wurtzite GaN (P6_3mc, no. 186), Pt interstitial, charge +1, spin 1/2, about C1 symmetry, nucleus: Ga with 4 N at 1.92 to 1.98 Å and 1 Pt at 2.65 Å, 2.65 Å from the atom with the most spin; HSE (remark: the sign means little, as η is near 1); quadrupole coupling eQVzz/h of ⁶⁹Ga: 18.2 MHz; field-gradient asymmetry η: 0.91
amorphous GeSe, one Ar atom; rev-vdW-DF2 on r2SCAN+rVV10 geometries (remark: not checked against measurements; a learned potential made the glass; in some cells the top is approximate, as no saddle converged, or what the saddle joins is unconfirmed, or the barrier is only a lower bound for its path, or a lower path may be missing); barrier to permeation (highest point of the easiest path through the glass, relative to the free gas, median over 5 cells): 1.42 eV; barrier to diffusion (highest point of the easiest path through the glass, relative to the lowest site, median over 5 cells): 1.35 eV
cubic Au (Fm-3m, no. 225), antimony impurity atoms dissolved; r²SCAN (remark: this method missed its lab check on differences between solutes); equilibrium activation energy of diffusion by vacancies, from its most stable site: 0.77 eV
p(2×2) asymmetric-dimer reconstruction of clean Ge(100), surface Ge atom (bonded to 3 Ge, and to Ta of the adsorbate; 0.2 Å below the adsorbate-free surface's top heavy atom) beside reacted Ta(NMe2)5 (split into C8H24N4Ta (on Ge) and C2H6N (on Ge)), adsorption density 0.78 nm⁻²; r2SCAN on r2SCAN+rVV10 geometries (remark: other products may be lower); Bader charge of Ge (ground state): -0.16 e; Bader charge of Ge (with the core hole, counting its charge): -0.45 e
amorphous indium-gallium oxide (1:5 In:Ga), O atom (neighbours Ga at 1.82 Å (which has 5 O), Ga at 1.89 Å (5 O), Ga at 1.92 Å (5 O)), no defects, quench #7; r2SCAN ΔSCF (remark: not checked against measurements; a learned potential made the glass); core-level O 1s binding-energy shift (relative to its element's mean in the defect-free film): -0.39 eV
4H-SiC (P63mc), C on Si's site next to F on C's site, on the hexagonal site of Si and the quasi-cubic site of C, net spin 1 μB at charge +2 and 0 μB at charge +1; r²SCAN (remark: may be a broken-symmetry spin state; such values missed their lab check); relaxation energy (charge +2, from the geometry of charge +1): 0.45 eV; relaxation energy (charge +1, from the geometry of charge +2): 0.37 eV
elementary step Si3H8* → SiH3SiH2* + SiH3* over the Si termination of TaSi2(10-12) in the presence of preadsorbed bromine (7.9 atoms/nm²), in-plane cell area 1.53 nm²; rev-vdW-DF2 (remark: not checked against measurements; the surface itself rearranges; an adsorbed state may be short-lived; it may split as it lands; the layer has a lower arrangement that the search missed; may include a further rebuilding of the surface); reaction energy (each species adsorbed separately): 1.43 eV
bare θ-TaN(0001), ending in Ta, ordered monolayer of the carboxylic acid C13H26O2 (R-COOH → RCOO* + ½ H2, R = dodecyl), 3.84 molecules per nm², 2 per cell; BEEF-vdW on rev-vdW-DF2 geometries (remark: this kind of calculation missed its lab check; such changes were mostly too negative; a carboxylate has bent over, and binds through its carbon too); change in work function on coating: -2.27 eV
hexagonal La2O3 (P-3m1), Hf on La's site next to Zr on La's site, charge 0, on the O site with 4 La at 2.37 to 2.45 Å; r²SCAN (remark: such values missed their lab check, which had only other elements); initial-state La 3d binding-energy shift from the perfect crystal (mean over 2 atoms 2.8 Å from the defect's centre): 0.12 eV; initial-state La 3d binding-energy shift from the perfect crystal (one atom 4.0 Å from the defect's centre): 0.04 eV; initial-state La 3d binding-energy shift from the perfect crystal (one atom 5.7 Å from the defect's centre): -0.35 eV; initial-state La 3d binding-energy shift from the perfect crystal (one atom 5.8 Å from the defect's centre): -0.36 eV
amorphous oxide with a metal composition of In:Ga:Zn = 1:4:1, Ga atom (bonded to 5 O; 3.34 Å from the defect) at an O vacancy (charge 0; the missing O was bonded to 1 In and 2 Ga; nearest metals Ga at 1.8 Å, In at 1.8 Å, Ga at 2.6 Å, Ga at 3.3 Å and Ga at 3.3 Å); LAK on r2SCAN geometries (remark: such values missed their lab check; a learned potential made the glass); quadrupole coupling C_Q of ⁷¹Ga: 3.9 MHz
amorphous oxide with a metal composition of In:Ga:Zn = 2:1:3, In atom (bonded to 6 O at 2.12 to 2.59 Å), no defects, quench #5; HSE06 on r2SCAN geometries (remark: such values missed their lab check, which had only other elements; a learned potential made the glass; the sign means little, as η is near 1); quadrupole coupling C_Q of ¹¹⁵In: -193 MHz
α-cristobalite SiO2(101) with 4.9 single silanols per nm², reaction O-Ni(acac)* + N2H4 → O-Ni(NHNH2)* + Hacac (co-reactant's ligand exchange; following O-H* + Ni(acac)2 → O-Ni(acac)* + Hacac; the grafted Ni is bonded to one O and one OH of the surface), 1.63 nm² cell; r2SCAN+rVV10 (remark: not checked against measurements); adsorption energy before reaction (negative if bound): -1.34 eV; reaction energy (from the separated reactants to the separated products): 1.29 eV; reaction energy (from the separated reactants to the separated products, at the best site found): 1.00 eV; reaction energy (from the separated reactants to the adsorbed products, before desorption): -0.08 eV; desorption energy of the gaseous product: 1.37 eV
bilayer of WSSe (Se-W-S from the bottom) over WSSe (S-W-Se from the bottom) along the sliding path from AbA BcB to AbA CaC, 4 GPa out-of-plane compression, bottom-to-top site notation, anions capitalized; r2SCAN+rVV10 (remark: not checked against measurements); energy of a shear domain wall (Frenkel-Kontorova model): 1.437 eV/nm; energy of a tensile domain wall (Frenkel-Kontorova model): 2.282 eV/nm; width of a tensile domain wall (Frenkel-Kontorova model): 4.61 nm
amorphous HfO2 with 6.7 × 10¹⁴ F atoms/cm², band of the Hf-F stretch of F bonded to two Hf (3 modes per cell), in-plane cell area of 1.2 nm²; GGA-PBEsol (remark: not checked against measurements; one small patch, and a learned potential made the glass; less sure, as it couples to atoms that were held); infrared intensity (per cell, field normal to the surface): 55 km/mol
inward hopping of B at the Si termination of NiSi2(111), 2.0 B/nm², most stable site at depth ≤ 2.58 Å → most stable site at 2.58–5.16 Å depth; BEEF-vdW on rescaled rev-vdW-DF2 geometries (remark: not checked against measurements; a host atom moved far off its site; metastable, as a structure with a displaced host atom lies lower; a lower minimum on the outer side makes the barrier from there higher; the saddle leads to a state with a displaced host atom); overall barrier (without zero-point energy): 0.84 eV
Si-H bond cleavage in Si(SiH3)3-H (Si cluster model) by aqueous HF, etchant 1 mol dm⁻³, 1 additional explicit solvent water, direct route with no adduct; r2SCAN-D4/SMD//B3LYP-D4 (remark: this method missed its lab check; the change with temperature is unreliable); log10 of the Eyring rate per bond in s⁻¹ (80 °C, 1 mol/L of etchant): -8.9
hydroxylated α-Al2O3(0001) (15.3 bridging OH/nm²), adsorbed product of the step O-H* + CoCp(CO)2 → O-Co(CO)2* + CpH, adsorption density 0.73 nm⁻²; r2SCAN on r2SCAN+rVV10 geometries (remark: the product may have lower forms); shift of the vacuum level by the adsorbate (relative to the adsorbate-free surface): 0.89 eV
tetragonal GeO2, Ge-site Ir, charge +1, spin 1, about D2h symmetry, nucleus: O with 2 Ge at 1.91 Å and 1 Ir at 1.92 Å, 1.92 Å from the atom with the most spin, mean of 2 alike; DD-PBE0 on HSE06 geometries; isotropic ¹⁷O hyperfine coupling a: -3.27 MHz; axial ¹⁷O hyperfine coupling b (A∥ = a + 2b): -7.78 MHz; quadrupole coupling eQVzz/h of ¹⁷O: 7.01 MHz; net spin on the atom (in its Voronoi cell): 0.123 electrons
reaction Ni(acac)2(g) + 2 SiH2Cl2(g) → NiSi(s) + 2 Hacac(g) + SiCl2(g) + 2 HCl(g), Hacac: acetylacetone (enol), acac: acetylacetonate; r2SCAN+rVV10//rev-vdW-DF2 (remark: this method missed its lab check, putting depositions too far uphill); electronic reaction energy: 1.90 eV; reaction free energy with each gas at 1 bar (200 °C): 0.42 eV; reaction free energy with each gas at 1 bar (300 °C): 0.12 eV; reaction free energy with each gas at 1 bar (400 °C): -0.18 eV
bare MgO (100) substrate, surface Mg atom (bonded to 5 O, and to N of the adsorbate; 0.1 Å above the adsorbate-free surface's top heavy atom; Mg-O 2.07 to 2.22 Å, Mg-adsorbate N 2.18 Å; one of 2 alike) beside intact adsorbed W(NtBu)2(NMe2)2, adsorption density 0.57 nm⁻²; PBEsol ΔSCF on r2SCAN+rVV10 geometries (remark: its lab check passed, but had no case like this; its calibration, in a metal, may not carry over); core-level Mg 2p3/2 binding energy (from the vacuum level of the adsorbate-free surface, calibrated to one measured line): 53.15 eV
orthorhombic TiSi2 (Cmcm, no. 63), C49, axes ordered a < c < b, [100] uniaxial tension, transverse and shear stresses relaxed; r²SCAN; strain energy (at 1% tensile strain): 1.1 meV/atom; strain energy (at 2.5% tensile strain): 6.6 meV/atom; strain energy (at 5% tensile strain): 25.1 meV/atom; strain energy (at 7.5% tensile strain): 53.6 meV/atom; strain energy (at 10% tensile strain): 90.2 meV/atom; strain energy (at 12.5% tensile strain): 133.2 meV/atom
SiO2/Si(111) (model 2), Si atom (bonded to 3 Si at 2.31 to 2.32 Å; 0.0 Å from the defect's centre; 2.0 Å into the Si from the interface) at a Si dangling bond (backed by three Si, a centre of the Pb family) (charge +1; 2.0 Å into the Si from the interface) in a stack; HSE (remark: one small model of the interface); intrinsic-atomic-orbital (IAO) charge of Si (ground state): 0.28 e
the reaction CoH(PF3)2* → Co(PF3)2* + H* on Co/Si-terminated CoSi2(110); r2SCAN+rVV10//rev-vdW-DF2 (remark: the same calculation in rev-vdW-DF2 missed its lab check); activation barrier from the adsorbed reactant: 0.42 eV
β-Si3N4(0001) surface with 6.0 F and 6.0 NH per nm², Ta atom (bonded to 5 Cl, and to F of the surface) of intact adsorbed TaCl5, adsorption density 0.67 nm⁻²; r2SCAN on r2SCAN+rVV10 geometries; Bader charge of Ta (ground state): 2.54 e